First-principles data

RPBE predicts that a Si dangling bond (backed by three Si, a centre of the Pb family) near the interface of SiO₂/Si₀.₇₅Ge₀.₂₅(110) strained to Si (0.7 Å into the Si0.75Ge0.25 from interface 2, total charge 0, reaction: Si• + H2O → Si-OH + H) (remark: one path at one site in one model; the bonds that change differ from those named; the released atom ends up bonded, not free; the products have a lower arrangement; not checked against measurements) has a reverse reaction barrier of 0.54 eV.

r2SCAN+rVV10 predicts that the reaction GeH3* + H* → GeH2* + H2(g) (elimination from an adsorbed fragment; the group's H leaves with the other site's H) at two bonded surface atoms (Ge-GeH3 and Ge-H) on otherwise H-terminated Ge(110) (1.36 nm² surface cell) (remark: not checked against measurements; other bonds change too) has an activation energy of the reverse reaction starting from the adsorbed products of 0.44 eV.

HISS gives an O dangling bond, one Ge back-bond, near the GeO₂/Ge(110) interface (1.8 Å into the amorphous GeO2 from interface 1, total charge 0, reaction: O-H → bare O + H in a nearby bond) (remark: one path at one site in one model; the atom ends bonded to another, not bare; not checked against measurements) a reverse reaction barrier of 0.94 eV and an EFS − EIS of 2.40 eV.

HSE predicts that near-interfacial V_O in an amorphous Al₂O₃/SiO₂ bilayer, both layers amorphous (0.5 Å into the amorphous SiO2 from interface 1, total charge +2, reaction: H in the O vacancy + H on a nearby anion → the vacancy + H2) (remark: one path at one site in one model; an end point may not be fully relaxed; the products have a lower arrangement; not checked against measurements) has a reverse reaction barrier of 0.27 eV and an EFS − EIS of 1.23 eV.

r2SCAN+rVV10 predicts that the etch step *TaCl + *Cl → TaCl2(g) (the Ta is an adatom, and takes Cl from the terrace) on Ta(110) with 0.8×10¹⁴ cm⁻² Cl adsorbed on the terrace (1.23 nm² surface cell) (remark: not checked against measurements; a higher saddle may lie on the way; the product is barely a minimum) has an Ea,rev (from the adsorbed products) of 0.02 eV.

HSE06-D3(BJ)//r2SCAN+rVV10 with a ωB97M-V cluster correction gives the reaction O-H* + BCl3 + NH3 → O-BCl2* + NH3·HCl (first ligand exchange) on SiO₂(101) (α-cristobalite, 4.9 single silanols/nm²) (1.63 nm² supercell) (remark: r2SCAN+rVV10 missed its lab check on barriers; a higher saddle may lie on the way; the saddle covers only a later part of the step; the saddle covers only part of the step) an Ea,rev (from adsorbed products) of 0.01 eV.

HSE06-D3(BJ)//r2SCAN+rVV10 predicts that the etch step (*Ge)2(*SiH)Ge• + IF5(g) → (*Ge)2(*SiH)GeF + IF4(g) (the dangling bond taking F from IF5) on Si₀.₅Ge₀.₅(100)-2×1 with one H saturating the dangling bond of each dimer atom (1.22 nm² surface cell) (remark: this method missed its lab check on barriers; a barrierless path may exist; one random arrangement of the alloy; other bonds change too; semilocal DFT tends to lower or remove radicals' barriers) has a reverse barrier height measured from the adsorbed product state of 2.43 eV and an overall energy barrier (largest increase from any state to a subsequent one, including desorption) of 1.75 eV.

r²SCAN predicts that a Si dangling bond bonded to two Si atoms and one Ge atom near the SiO₂/strained Si₀.₅Ge₀.₅(001) interface, Si₀.₅Ge₀.₅ at the in-plane lattice constant of Si (0.8 Å into the Si0.5Ge0.5 from interface 2, total charge 0, reaction: Si• + NH3 → Si-NH2 + H) (remark: one path at one site in one model; the bonds that change differ from those named; the released atom ends up bonded, not free; not checked against measurements) has a reverse reaction barrier of 0.88 eV.